formula, space group, system, functional, theoretical minimum direct energy gap [eV], measured
SiGe, R-3m, -, DFT (PBEsol), 0.323, -
K2Te, Fm-3m, -, GW (G0W0 from LDA), 3.537, -
HfO2, Pca21, -, HSE06@PBE, 6.572, HfO2 (phase not stated): smallest direct gap = 5.9 eV
Cs₃GaP₂, No. 15, -, revTPSS, 1.460, -
WSSe, -, "sheet, strained -1% along both in-plane axes", r2SCAN meta-GGA, 1.936, -
15R-zinc sulphide, -, -3% isotropic strain within the (0001) plane, DFT-LDA, 1.764, "unstrained ZnS (β, F-43m): band gap = 3.66 eV"
NaAs, No. 19, at 3 GPa, HSE06@PBE, 1.243, -
ScGa₂AlO₆, No. 146, uniaxial [0001] strain of +1.2%, GLLB-SC, 6.907, -